Calculated properties

* SnIrPtO6 [Cm, No. 8]: SevenNet-0 (machine-learned potential) (remark: doubtful: it includes the strain energy of another functional's geometry) mixing energy relative to SnPt2O6 and SnIr2O6 in the C2/m structure -2.018 meV atom⁻¹